[r²SCAN + harmonic transition-state theory] oxygen vacancy near the interface between a HfO2/SiO2 stack and Si0.5Ge0.5(001) strained to the silicon lattice, 0.7 Å into the amorphous SiO2 from interface 1, the upper (001) face of Si0.5Ge0.5 against SiO2, total charge 0, reaction: Si-Si + H2O → Si-OH + H-Si (remark: one path at one site in one model; only H's modes are counted; no tunnelling; not checked against measurements): KIE (kH/kD) of the forward reaction at 125 °C = 3.7, KIE (kH/kD) of the forward reaction at 400 °C = 2.4, hydrogen-to-deuterium isotope effect on the backward reaction rate at 125 °C = 2.0, hydrogen-to-deuterium isotope effect on the backward reaction rate at 400 °C = 1.6
[HSE06 ΔSCF] SiO2/Si(001) stack, O atom (bonded to 2 Si at 1.61 to 1.64 Å with an angle of 134°; 3.1 Å from the defect's centre; 0.3 Å into the amorphous SiO2 from the interface) at a Si dangling bond (backed by three O) with added OH (charge 0; 2.6 Å into the amorphous SiO2 from the interface) in a stack (remark: atoms' shifts narrowly missed their lab check; one small model of the interface): O 1s binding energy shift relative to the average inside the defect-free amorphous SiO2 = -0.83 eV
[r²SCAN+rVV10] one O atom on free-standing graphene with a divacancy whose 4 rim atoms each carry one H (remark: a trap on the path costs more to leave; only between two bound sites, not for getting free): zero-point correction to the barrier for crossing the sheet from where the species lands = -0.03 eV
[r²SCAN+rVV10] amorphous Al2O3 surface with OH at an areal density of 7.2 nm⁻², C atom (bonded to 2 C and Si) of intact adsorbed SiPh(OMe)3, coverage = 0.45/nm2 (remark: one small patch, and a learned potential made the glass; the surface is metastable, as it has a lower form): C-C bond distance = 1.40 angstrom, C–Si bond length = 1.84 angstrom, height along the surface normal, measured from the adsorbate-free slab's topmost heavy atom = 1.3 angstrom
[RPBE + harmonic transition-state theory on rescaled r²SCAN geometries and vibrations] an extra C atom in amorphous Mo2C, mean over cells, no tunneling (remark: not checked against measurements; a most stable site has a host atom moved to another place, and a lower one may have been missed; mostly host atoms move at a saddle, so the prefactor is poor; exchange with the host's own atoms wasn't searched, and may be easier; for H in metallic glasses such barriers are mostly above the measured ones; a learned potential made the glass; may be off by several orders of magnitude): log₁₀[D(25 °C)/(m²/s)] = -49.1, log₁₀[D(100 °C)/(m²/s)] = -40.5, log₁₀[D(400 °C)/(m²/s)] = -25.4
[r²SCAN] freestanding graphene, one impact of a neutral 25 eV H atom, θ = 0°, trajectory passing 1.10 Å from one outermost C and 1.11 Å from a second outermost C, substrate at 0 K, snapshot at the projectile's peak force (remark: not checked against measurements; one trajectory, not a mean): potential energy referenced to the undisturbed surface and a distant projectile = 3.00 eV
[r²SCAN] amorphous oxide of In and Zn in the atomic ratio 1:2, O atom (bonded to 2 In and 2 Zn; 2.82 Å from the defect) at interstitial H (charge -1; as H on metal; nearest metals Zn at 1.6 Å, In at 1.8 Å, Zn at 2.3 Å, Zn at 3.3 Å and In at 3.4 Å) (remark: such values missed their lab check; a learned potential made the glass; usually not the lowest form at this charge): ¹⁷O quadrupolar coupling constant C_Q = 1.87 MHz, asymmetry parameter of the nuclear quadrupole interaction = 0.41
[RPBE on r²SCAN geometries] TaC [Fm-3m], Os on Ta's site (remark: not checked against measurements): solution energy of Os relative to bulk Os and bulk Ta = 3.82 eV
[r²SCAN] amorphous InGaZnO_x (In/Ga/Zn molar ratio 3/2/1), O atom (bonded to 1 In, 1 Ga and 1 Zn; 2.78 Å from the defect) at an O vacancy (charge +2; the missing O was bonded to 1 Ga and 3 Zn; nearest metals Zn at 2.4 Å, Zn at 2.5 Å, Zn at 2.6 Å, Ga at 2.7 Å and In at 3.1 Å) (remark: such values missed their lab check; a learned potential made the glass): ¹⁷O quadrupolar coupling constant C_Q = 3.11 MHz, asymmetry parameter of the nuclear quadrupole interaction = 0.53
[rev-vdW-DF2] reaction Ti(N(CH3)2)3(Cp)* + H* → Ti(N(CH3)2)3* + CpH* on Si-terminated C54-TiSi2(111) precovered with 13.2 H per nm², surface cell area 1.82 nm² (remark: this method missed its lab check on clean surfaces' barriers; the layer has a lower arrangement that the search missed; the surface itself rearranges; the layer rearranges into a lower form than its reference; the search may have missed a lower arrangement of the layer; may include a further rebuilding of the surface; the clean surface's value is doubtful; the barrier may be too low, as DFT didn't follow the whole path; only an estimate, as no saddle converged; it binds differently on the clean surface; the clean surface's cell may differ in width): transition-state destabilisation relative to the clean surface, both energies referenced to the gas (positive = less stable) = -0.05 eV
[r²SCAN] rhombohedral BaTiO3 [R3m], W on Ti's site: d_min(W–O), q = +2 = 1.90 angstrom, W off-site displacement, q = +2 = 0.12 angstrom, d_min(W–O), q = +1 = 1.90 angstrom, W off-site displacement, q = +1 = 0.12 angstrom
[r²SCAN] La_i in amorphous Pd80Si20, seeded in the largest open-volume sites and relaxed, site-averaged (remark: this method missed its lab check; a learned potential made the glass; other atoms move most in some hops; single hops understate the barrier to diffusion): activation energy of the lowest-barrier elementary jump = 0.98 eV
[r²SCAN] amorphous oxide of In and Zn in the atomic ratio 5:1, O atom (bonded to 2 In and 2 Zn; 2.96 Å from the defect) at interstitial H (charge -1; as a hydroxyl; nearest metals Zn at 2.3 Å, Zn at 2.6 Å, In at 2.7 Å, In at 2.7 Å and In at 3.0 Å) (remark: such values missed their lab check; a learned potential made the glass; it may ionize in a larger cell; metals trap two of the electrons, and in HSE06 such forms are almost never as stable as charge +1; includes a lasting rearrangement of the glass): ¹⁷O quadrupolar coupling constant C_Q = -1.45 MHz, asymmetry parameter of the nuclear quadrupole interaction = 0.82
[RPBE] perfect fcc lattice of copper, normal tension on (-1-15) at 0 K, lateral lattice clamped, no shear, smallest repeating cell (slip-free) (remark: not checked against measurements): maximum normal stress in a first-principles tensile test = 18.7 GPa
[PBEsol on HSE06 geometries] HfSiO4 [I4_1/amd], B-N pair (B(Si)–N(O)), charge +3, spin 1/2, about C1 symmetry, nucleus: B with 4 O at 1.41 to 1.62 Å, part of the defect, 2.82 Å from the atom with the most spin: a_iso(¹¹B) = 0.41 MHz, b(¹¹B) (A∥ = a + 2b) = 0.92 MHz, CQ(¹¹B) = -1.84 MHz, spin density integrated over the atom's Voronoi cell = 0.000 electrons
[r²SCAN] amorphous-phase In2O3, O atom (bonded to 4 In; 3.50 Å from the defect) (the lower in coupling of 2 such) at an O vacancy (charge +2; the missing O was bonded to 3 In; nearest metals In at 2.2 Å, In at 2.3 Å, In at 2.4 Å, In at 3.1 Å and In at 3.2 Å) (remark: such values missed their lab check; a learned potential made the glass): ¹⁷O quadrupolar coupling constant C_Q = -2.87 MHz, asymmetry parameter of the nuclear quadrupole interaction = 0.32